HSE06 predicts that ZrNiCuSi2 (space group I-4m2) (remark: without LO-TO splitting) has a highest Γ-point phonon frequency of 507 1/cm.
HSE06+BSE gives tetragonal ScInN₂ (space group P-4m2, #115) a refractive index at 589 nm including excitonic effects of 2.808.
WC predicts that cubic Cu₂Si (space group Fm-3m, #225) has a DOS near EF (about ±0.2 eV) of 0.369 states/eV per atom, an average band velocity magnitude at EF of 10.61 10⁵ m/s and an elastic stiffness coefficient c12 of 111.8 GPa.
PET-OMat-S (machine-learned potential) predicts that tetragonal NaAgCdSiTe₄ (space group I-4, #82) has a B0 of 29 GPa.
HISS gives tetragonal YNbSi (space group P4/nmm, #129) a calculated energy gap of 0.0 eV.
GGA-PBEsol predicts that K2GeBr4 (space group C2/m) (-0.5% biaxial strain in the (001) plane) (remark: without LO-TO splitting) has a highest Γ-point phonon frequency of 157 1/cm.
GGA-PBEsol gives Cu2InBTe4 (space group I-4) (remark: doubtful) an average high-frequency dielectric constant of 13.29 and an orientationally averaged refractive index in the long-wavelength limit of 3.646.
MACE-MPA-0 (machine-learned potential) predicts that Ga2SeTe2 (space group Imm2) (+2% biaxial strain in the (001) plane) has a cell volume per atom of 31 Å³ per atom.